DFT results

Ba₄Nb₂O₉ (No. 165) by DD-r2SCANH with spin-orbit coupling => computed band gap 6.05 eV
BiSe₂ (bismuth diselenide) (No. 12) by HSE06 hybrid DFT => assured density-of-states mass of the holes in HSE06 0.61 mₑ, mean hole mass within the layers in HSE06 0.203 mₑ
Y7Ru2Te2 (Imm2) by HSE06 hybrid DFT => formation energy -0.80 eV/atom
CrB-type yttrium monosilicide (No. 63) by r2SCAN meta-GGA => volume 21.7 Å³/atom
Ba₃Co(CN)₃ (No. 176) by AMSET without the carriers' screening of phonons (r2SCAN's bands fitted to HSE06's, with spin-orbit coupling) => share of polar phonons in the pure crystal's scattering of holes at 600 K 96 %, ratio of the best axis's peak power factor with holes at 600 K by AMSET to the worst axis's at that doping 8.7, peak power factor with holes at 600 K by AMSET along the best axis 11.7 μW/(cm K²), conductivity with 10¹⁹ holes per cm³ at 600 K by AMSET 3 S/cm, mobility with 10¹⁹ holes per cm³ at 600 K by AMSET 2 cm²/(V s)
Sr₆Y₃Cu₈FeO₂₂ (No. 25) by r2SCAN+U => density 5.78 g/cm³, energy above competing phases 41 meV/atom, states at Fermi level 0.24 per eV per atom
Mg₂Hg₂TeSe₃ (No. 5), gap: HSE06, wavelength: 1064, thickness: 500 by r2SCAN with independent particles and HSE06's gap, where absorption reaches 1 per μm => photon energy at which absorption reaches 1 per μm 1.70 eV
FeB-type YNi (No. 62), NSP calculation by r2SCAN meta-GGA => density 6.10 g/cm³, states at Fermi level 0.696 per eV per atom
CdO (Pm-3m) by r2SCAN, with independent particles => film's extinction coefficient k at 365 nm 0.80, film's refractive index n at 365 nm 2.43
NbI₂Cl₂ (011) surface (No. 71) by r2SCAN+rVV10 => surface energy 0.13 J/m2
Ho₅S₄ (0001) surface (No. 166) by r2SCAN meta-GGA => work function 3.80 eV
Lu₂PdSi₃ (No. 25) by r2SCAN meta-GGA => formation energy -0.81 eV/atom